First-principles data

crystal  case  functional  remark  principal ¹⁹⁵Pt hyperfine value (smallest in size) [MHz]  principal ¹⁹⁵Pt hyperfine value (middle in size) [MHz]  principal ¹⁹⁵Pt hyperfine value (largest in size) [MHz]  core-polarization part of the isotropic ¹⁹⁵Pt hyperfine coupling [MHz]
2H-AlN  platinum-on-aluminum substitution, charge +1, spin 1, about C3v symmetry, nucleus: Pt with 4 N at 2.03 to 2.05 Å, part of the defect and with the most spin  DFT-HSE06  transition-metal guests' couplings missed their lab check; much of the isotropic part may be the PAW potential's error; the orbital term is left out, and may be large  -636  -636  -1350  -758